Q: What does r²SCAN give for Na2ZnPbSn4 (space group No. 1)?
A: The G-modulus is 19 GPa and the modulus of elasticity in tension is 49 GPa.

Task: estimate the rev-vdW-DF2 result for Mg3B2O2 (space group No. 166).
Answer: ΔHf -1.66 eV per atom

Task: estimate the r²SCAN result for HoIn (space group No. 221) (remark: 4f levels left out).
Answer: calculated E_gap 0.00 eV

Q: What does r2SCAN+U give for normal spinel Mg2TiO4 (space group Fd-3m) (remark: with a line 92% as strong at 650 cm⁻¹)?
A: The frequency of the most intense IR-active mode is 388 1/cm.

Task: estimate the HSE result for Y2Si7O2 (space group No. 166).
Answer: calculated minimum direct band gap 1.63 eV

Q: What does HSE06+D3 give for beryllium hydride (BeH2) (space group No. 64)?
A: The highest Γ-point phonon frequency without LO–TO splitting (HSE06) is 1466 1/cm, the HSE06 intensity of the strongest IR band as a share of the total IR intensity is 48 %, the IR intensity of the strongest mode (HSE06) is 2845 km/mol per formula unit, the ΣI_IR/V (all modes, HSE06) is 334.30 km/mol per Å³ and the HSE06 frequency of the most intense IR mode is 781 1/cm.

Q: What does r²SCAN give for Sc8O7 (space group No. 212)?
A: The G-modulus is 82 GPa and the modulus of elasticity in tension is 213 GPa.

Q: What does r2SCAN+D4, from the Fermi surface give for Bi2Po5 (space group R-3m)?
A: The mean plasma frequency is 6.91 eV.

Task: estimate the r2SCAN, from the Fermi surface result for Au3Hg (space group No. 164).
Answer: mean plasma frequency 7.74 eV

Q: What does HSE give for BaTiF6 (space group R-3m)?
A: The calculated E_gap is 6.71 eV.

Task: estimate the r²SCAN result for K2LaC6S2 (space group P-3m1) (spin-orbit: if heavy).
Answer: electrical resistivity due to phonon scattering at room temperature in the direction of highest conductivity (r²SCAN plus any spin-orbit coupling correction) 7.83 micro-ohm cm, maximum-to-minimum directional resistivity ratio from r2SCAN with any spin-orbit coupling correction 18.64, ρph(77 K) from Ziman's resistivity formula 1.31 micro-ohm cm, (1/ρ)(dρ/dT) of the phonon-limited resistivity at room temperature in r2SCAN with any SOC correction 0.550 % per K, Drude relaxation time at room temperature (r2SCAN, with any spin-orbit correction) 44.4 fs and plasma frequency ωp (r²SCAN, with any spin-orbit correction) 3.10 eV

Q: What does r²SCAN give for Ca4ZnSi7 (space group No. 5)?
A: The defect-free London length λL calculated with r2SCAN, including the spin-orbit correction if any is 68 nm, the clean-limit coherence length (r2SCAN, with any SOC correction) is 1815 nm, the product λ⟨ω²⟩ of EPC constant and mean square phonon frequency in r2SCAN, with any SOC correction is 255 meV² and the logarithmic average phonon frequency ω_log in r2SCAN, including any spin-orbit correction is 20.4 meV.

Task: estimate the strained cells' stresses (r2SCAN+rVV10) result for kawazulite (Bi2Te2Se) (temperature: 600, bands: hse06, carriers: holes, doping: 19).
Answer: longitudinal modulus used as AMSET input 54 GPa

Task: estimate the r²SCAN result for K2GeH3 (01-13) (space group No. 156) (remark: perhaps lowered by a distortion).
Answer: γ_surf 0.14 J m⁻²

Q: What does r²SCAN give for Ca3YO4 (space group No. 65)?
A: The ΔR between polarizations at 633 nm is 40 points, the avg. imaginary dielectric constant from band-to-band transitions (800–2500 nm) is 0.6, the volume-normalized absorption cross-section of a small spherical particle in water, averaged over λ = 700–1350 nm is 53.0 μm² per μm³ and the volume-normalized absorption cross-section of a small spherical particle in water, averaged over λ = 400–700 nm is 9.3 μm² per μm³.

Q: What does r2SCAN with independent particles and G0W0's gap, where absorption reaches 1 per μm give for Mg6NbO8 (space group No. 67) (gap: G0W0, wavelength: 589, thickness: 500) (remark: by direct transitions alone, 1.85 eV above the indirect gap)?
A: The threshold energy hν for an absorption coefficient of 1 per micron is 4.09 eV.